Calculated properties

| compound | symmetry | theory | remark | formation energy from the elements [eV/atom] | experimental value |
|---|---|---|---|---|---|
| LaNiCu2 | R3m | PET-OMat-S (machine-learned potential) | - | -0.2 | - |
| HfSe$_2$ (hafnium diselenide) | Pa$\bar{3}$, no. 205 | HSE06+D3(BJ) | - | -1.2 | - |
| SrGaB$_2$O$_6$ | R$\bar{3}$, no. 148 | MACE-MPA-0 (machine-learned potential) | - | -2.4 | - |
| GeSe$_2$ (germanium diselenide) | P4$_1$2$_1$2, no. 92 | optB88-vdW | doubtful: it includes the strain energy of another functional's geometry | -0.2 | GeSe2 (phase not stated): formation enthalpy -90 kJ/mol (298 K) |